SevenNet-0 (machine-learned potential) gives Ba3Sr3S2Te2Se2 (P2/m) a formation energy of -1.96 eV/atom.
SOGGA gives TaAs (P63/mmc, no. 194) (remark: doubtful: it includes the strain energy of another functional's geometry) a formation energy of -0.54 eV/atom.
PET-MAD-S 1.6 (machine-learned potential) predicts that ordered Y2Te0.5S0.5Se2 (Cm, no. 8) has a formation energy of -2.16 eV/atom.
MACE-MPA-0 (machine-learned potential) gives Cu2NiAsS4 (I-42m) a formation energy of -0.20 eV/atom.
SevenNet-l3i5 (machine-learned potential) gives ordered In0.5Ga1.5AlN2P (C2, no. 5) a formation energy of -0.36 eV/atom.
r2SCAN gives LaYRuCu (F-43m, no. 216) a formation energy of -0.21 eV/atom.
OFR2 predicts that TiZr8 (P6/mmm, no. 191) has a formation energy of 0.02 eV/atom.
vdW-DF2 gives CsSrSbBr6 (P312, no. 149) (remark: doubtful: it includes the strain energy of another functional's geometry) a formation energy of -1.67 eV/atom.
TM predicts that HfZr2SnO8 (P-42m, no. 111) has a formation energy of -3.12 eV/atom.
TM gives Co3Pd2 (P63/mmc) (remark: doubtful: it includes the strain energy of another functional's geometry) a formation energy of 0.09 eV/atom.
r2SCAN predicts that Mg3La3Pd2In (P-62m) has a formation energy of -0.57 eV/atom.
r²SCAN+D3(BJ)+SOC predicts that RhAsTe (P213) has a formation energy of -0.58 eV/atom.
r2SCAN gives Sc3Zn4Si2 (P-62m, no. 189) a formation energy of -0.61 eV/atom.
LDA predicts that Cs2InCrI5Cl (I4mm, no. 107) (remark: not the ground state; doubtful: it includes the strain energy of another functional's geometry) has a formation energy of -1.25 eV/atom.
PBEsol predicts that MgGa2Se2Te2 (C2, no. 5) has a formation energy of -0.59 eV/atom.
HSE06 gives BaNiAuP (P4/nmm) (remark: doubtful: it includes the strain energy of another functional's geometry) a formation energy of -0.71 eV/atom.
HSE06 predicts that AgBGeO4 (I-4) has a formation energy of -1.68 eV/atom.
mBEEF gives eta-carbide-type Ti3Cu3O (remark: doubtful: it includes the strain energy of another functional's geometry) a formation energy of -0.89 eV/atom.
LDA gives Ge6SnTe8 (R-3, no. 148) (remark: doubtful: it includes the strain energy of another functional's geometry) a formation energy of 0.01 eV/atom.
MS-B86bl gives Mg3ZnCd2Se3Te3 (Cm, no. 8) a formation energy of -0.82 eV/atom.
PBEsol+D3(BJ) gives Ba3As2S8 (P-3m1, no. 164) a formation energy of -1.25 eV/atom.
r²SCAN-L gives Ca8Mg2Rh (C2/m) (remark: doubtful: it includes the strain energy of another functional's geometry) a formation energy of -0.10 eV/atom.
PBEsol gives BaAg2VS4 (I222, no. 23) a formation energy of -0.87 eV/atom.
r2SCAN gives ordered Sr0.25Ca0.75ZrN2 (C2/m, no. 12) a formation energy of -1.52 eV/atom.
HSE06 gives Ni5O8 (C2/m, no. 12) (remark: not the ground state) a formation energy of -0.95 eV/atom.
HSE06 predicts that NiPdAuZn3 (I4/mmm, no. 139) has a formation energy of -0.40 eV/atom.
PET-MAD-S 1.6 (machine-learned potential) predicts that YScN2 (C2/m, no. 12) has a formation energy of -2.05 eV/atom.
MACE-MPA-0 (machine-learned potential) predicts that MgAsP (Pna21, no. 33) has a formation energy of -0.30 eV/atom.
LDA predicts that ordered InAl0.5Ga0.5O3 (Cm, no. 8) (remark: doubtful: it includes the strain energy of another functional's geometry) has a formation energy of -2.24 eV/atom.
r2SCAN gives BaIn6Ga2 (P4/mmm, no. 123) a formation energy of -0.21 eV/atom.
r2SCAN gives TiNb2Ru3 (P4/mmm, no. 123) a formation energy of -0.44 eV/atom.
MS0 gives NbRhNi (Amm2) (remark: doubtful: it includes the strain energy of another functional's geometry) a formation energy of -0.37 eV/atom.